{"formula": "pyrophanite (TiMnO3)", "xc": "PBEsol, on the structure from HSE06", "ε∞ (PBEsol)": 7.76}